Simulation summary

| formula | symmetry | case | functional | remark | density of states N(E) averaged over approximately E_F ± 0.2 eV [states/eV per atom] | near-E_F spin polarization [%] | maximum local spin moment [μ_B] |
|---|---|---|---|---|---|---|---|
| manganese disulfide (MnS2) | No. 205 | (001) face, 8.2 Å thick | PBEsol | doubtful | 0.461 | -3.06 | 2.686 |